Computed values

With ωB97M-V//r2SCAN+rVV10, we obtain for the reaction Hf(acac)3* + F* + Sn(acac)2(g) → Hf(acac)4* + SnF(acac)(g) at a top Hf atom (originally bonded to already come out onto the surface, 6.3 Å from its site, and has 6 F) on surface-fluorinated monoclinic HfO$_{2}$($\bar{1}$11) (F coverage: 18.3 atoms/nm²) (restructured surface, 1.31 nm² supercell) (remark: not checked against measurements; a state may be metastable; crowded by its periodic images; the surface has many rebuilt forms, and lower ones may exist; the surface is metastable, as it has a lower form) an energy of reaction for ligand uptake of 0.33 eV.

Calculations on the reaction Ti(OCH3)2* + CH3OH(g) → Ti(OCH3)3* + H* (on O) at a top Ti atom (originally bonded to 5 O) on clean rutile TiO$_{2}$(110) surface (cell area 1.15 nm²) with HSE06-D3(BJ)//r2SCAN+rVV10 (remark: not checked against measurements; a state may be metastable; sensitive to the slab's thickness; the last uptake includes an O atom's return to its site) yield an energy of reaction for ligand uptake of -1.59 eV.

Calculations on the reaction ZrCl3* + F* + HCl(g) → ZrCl4* + HF(g) at a top Zr atom (originally bonded to 6 F) on ZrF$_{4}$ (β polymorph), ($\bar{1}$11) surface (cell area 1.80 nm²) with r2SCAN+rVV10 (remark: not checked against measurements; a state may be metastable) yield an energy of reaction for ligand uptake of 0.75 eV.

With ωB97M-V//r2SCAN+rVV10, we obtain for the reaction Zr* + Hacac(g) → Zr(acac)* + H* (on O) at a top Zr atom (originally bonded to 6 O) on ZrO$_{2}$($\bar{1}$11) (monoclinic phase, bare surface) (cell area 1.33 nm²) (remark: not checked against measurements) an energy of reaction for ligand uptake of -2.87 eV.

With ωB97M-V//r2SCAN+rVV10, we obtain for the reaction Hf(HCOO)2* + F* + HCOOH(g) → Hf(HCOO)3* + HF(g) at a top Hf atom (originally bonded to 5 F and 1 O) on non-crystalline HfO$_{2}$ with 6.7 F atoms per square nanometre (cell area 1.19 nm²) (remark: not checked against measurements; a state may be metastable; one patch of a glass that a learned potential made; the surface is metastable, as it has a lower form) an energy of reaction for ligand uptake of 0.07 eV.

Calculations on the reaction NiCl* + F* + SiCl4(g) → NiCl2* + SiFCl3(g) at a top Ni atom (originally bonded to 5 F) on NiF$_{2}$ surface with (110) orientation (cell area 1.20 nm²) with rev-vdW-DF2//r2SCAN+rVV10 (remark: not checked against measurements; a state may be metastable; its electronic state is in doubt) yield an energy of reaction for ligand uptake of -0.68 eV.

Calculations on the reaction Al* + F* + HCl(g) → AlCl* + HF(g) at a top Al atom (originally bonded to 5 F) on amorphous AlF$_{3}$ (cell area 1.39 nm²) with rev-vdW-DF2//r2SCAN+rVV10 (remark: not checked against measurements; one site of one small amorphous model) yield an energy of reaction for ligand uptake of 0.32 eV.

Calculations on the reaction LaI* + F* + SiI4(g) → LaI2* + SiFI3(g) at a top La atom (originally bonded to 9 F) on LaF$_{3}$ surface with (0001) orientation (cell area 1.33 nm²) with r2SCAN+rVV10 (remark: not checked against measurements) yield an energy of reaction for ligand uptake of -0.70 eV.

Calculations on the reaction Ga(acac)* + F* + Hacac(g) → Ga(acac)2* + HF(g) at the added Ga atom (originally bonded to 6 F) on GaF3(01-12) with one added GaF3 unit (2.01 nm² cell) with RPBE//r2SCAN+rVV10 (remark: not checked against measurements; a state may be metastable) yield an energy of reaction for ligand uptake of -0.63 eV.

Calculations on the reaction Zn* + TMEDA(g) → Zn(TMEDA)* (TMEDA = tetramethylethylenediamine) at a top Zn atom (originally bonded to 4 F and 1 O) on fluorinated w-ZnO(10$\bar{1}$0) (11.9 F/nm²) (cell area 1.34 nm²) with HSE06-D3(BJ)//r2SCAN+rVV10 (remark: not checked against measurements; a state may be metastable; the surface is metastable, as it has a lower form) yield an energy of reaction for ligand uptake of -1.79 eV.

With HSE06-D3(BJ)//r2SCAN+rVV10, we obtain for the reaction Y(acac)2* + F* + Hacac(g) → Y(acac)3* + HF(g) at a top Y atom (originally bonded to 8 F) on YF$_{3}$ surface with (010) orientation (cell area 1.66 nm²) (remark: not checked against measurements; a state may be metastable) an energy of reaction for ligand uptake of 0.48 eV.

With HSE06-D3(BJ)//r2SCAN+rVV10, we obtain for the reaction Al* + F* + Si(CH3)3(OCH3)(g) → Al(OCH3)* + SiF(CH3)3(g) at a top Al atom (originally bonded to 3 O and 3 F) on fluorinated α-Al2O3(0001), with 15.3 F per nm² (1.37 nm² cell) (remark: not checked against measurements) an energy of reaction for ligand uptake of -0.43 eV.

Calculations on the reaction In(Me2amd)* + F* + H(Me2amd)(g) → In(Me2amd)2* + HF(g) (Me2amd = N,N'-dimethylacetamidinate) at a top In atom (originally bonded to 6 F) on InF3(01-12) (1.17 nm² cell) with RPBE//r2SCAN+rVV10 (remark: not checked against measurements; a state may be metastable) yield an energy of reaction for ligand uptake of 2.06 eV.

Calculations on the reaction Ni* + PEt3(g) → Ni(PEt3)* at a top Ni atom (originally bonded to 5 Cl) on NiCl$_{2}$ surface with (10$\bar{1}$4) orientation (cell area 1.44 nm²) with r2SCAN+rVV10 (remark: not checked against measurements) yield an energy of reaction for ligand uptake of -1.84 eV.

Calculations on the reaction Pd* + TMEDA(g) → Pd(TMEDA)* (TMEDA = tetramethylethylenediamine) at a top Pd atom (originally bonded to 4 Cl) on (110) face of alpha-PdCl$_{2}$ (cell area 1.55 nm²) with RPBE//r2SCAN+rVV10 (remark: not checked against measurements) yield an energy of reaction for ligand uptake of -0.33 eV.

Calculations on the reaction CoCl2* + TMEDA(g) → CoCl2(TMEDA)* (TMEDA = tetramethylethylenediamine) at the added Co atom (originally bonded to 3 Co) on adatom on Co(0001) (cell area 1.31 nm²) with rev-vdW-DF2//r2SCAN+rVV10 (remark: not checked against measurements; a ligand lies nearer to the terrace than to the adatom; a state may be metastable) yield an energy of reaction for ligand uptake of -1.97 eV.